## C12H8CuI2N2O4 (P21/c)
r²SCAN+rVV10 results
electrons per atom (filled shells, C 2p): 2.5
band centre from the valence band top (filled shells, C 2p): -5.42 eV
electrons per atom (filled shells, O 2p): 4.7
band centre from the valence band top (filled shells, O 2p): -3.78 eV
electrons per atom (filled shells, I 5p): 5.0
band centre from the valence band top (filled shells, I 5p): -1.70 eV